Calculated properties

[GGA-PBEsol] ordered Hf0.5Zr0.5S0.5SeTe0.5, 2D form: WF = 5.0 eV
[GGA-PBE] AgP2BiS6, Pb at the P position (site 1 of 2) in a sheet, 1-in-6 replacement (remark: doubtful): WF = 5.9 eV
[GGA-PBE] (0001) 4H-silver surface in No. 194, film 16.3 angstroms in thickness: WF = 4.5 eV [expt.: Ag (fcc, Fm-3m): work function 4.3 eV]
[DFT-LDA] (0 0 1) FeSi-type ruthenium monosilicide surface, film 7.1 angstroms in thickness: WF = 5.0 eV
[GGA-PBEsol] (11-20) KTiSe2 surface in No. 160, film 5.6 angstroms in thickness: WF = 3.2 eV
[r2SCAN+rVV10] ScBiSb2Te6, neutral Bi-on-Te antisite (site 5 of 6) in a sheet, 20-atom cell (remark: doubtful): WF = 5.7 eV
[vdW-DF-cx] titanium monosilicide (TiSi) in No. 65, (0 1 0) facet, film 12.7 angstroms in thickness: WF = 3.7 eV
[GGA-PBEsol] (0 0 1) B20 nickel monosilicide surface in No. 198, film 4.5 angstroms in thickness: WF = 4.8 eV [expt.: NiSi (Pnma): work function 4.82 eV]
[GGA-PBEsol] (1 0 0) ordered Ga0.4Al0.6Sb surface in No. 5, film 4.8 angstroms in thickness (remark: doubtful): WF = 4.5 eV
[GGA-PBEsol] BiSbTe3, Si at the Sb position in a sheet, biaxial strain ε_∥ = +0.8%, Si doping level 25%: WF = 5.0 eV
[GGA-PBEsol] GaInN2 in R-3m, (10-10) surface, 4.5 Å film: WF = 5.0 eV
[GGA-PBEsol] NbPSe in Immm, (100) surface, 5.1 Å film: WF = 4.6 eV